Calculated properties

compound; space group; case; method; result
hexagonal WReS4; P-6m2, #187; -; PBE+D3(BJ); average volume per atom 17.1 Å³ per atom
rhombohedral ordered BiTe0.25Se0.75; R-3m, #166; under biaxial strain of +2% in the (0001) plane, other dimensions fixed; GFN1-xTB (tight binding); "strain energy 19.47 meV per atom; average in-plane stress (tensile positive) 5.719 GPa"
orthorhombic LaAu; Cmcm, #63; (001) in-plane biaxial strain of +0.5%; GGA-PBEsol; min. optical phonon freq. at Γ (imag. as negative) 59.46 1/cm
tetragonal ordered Hf0.5Ti0.5O2; P-421m, #113; uniaxial [100] strain of -0.5%; PET-OMAD-S (machine-learned potential); "strain energy 0.045 meV per atom; uniaxial tensile stress (negative in compression) -0.395 GPa"